We ran r2SCAN+U on the Eu-Pd-Hg compound EuPdHg2 (space group Cmcm) and found that its divalent-to-trivalent valence transition energy is 1.09 eV per ion and its relative volume decrease for the 2+ → 3+ valence transition is 5.8 %.